DFT results

Crystal & Case & Theory & Remark & d_Ni-H [angstrom] & Ni-Si bond length (min) [angstrom] & d_max(Ni–Si) [angstrom] & Ni–Ge bond length to the adsorbate [angstrom] \\
\hline
bare Pnma-NiSi(010) (shortest cell edge along b) & surface Ni atom (bonded to H and 5 Si, and to Ge of the adsorbate; 0.2 Å above the adsorbate-free surface's top heavy atom) beside reacted GeH4 (split into GeH3 (on Ni and Si) and H (on Si)), surface coverage 0.89 nm⁻² & r2SCAN+rVV10 & the thin slab distorts; the surface is metastable, as it has a lower form; other products may be lower & 1.60 & 2.31 & 2.65 & 2.41 \\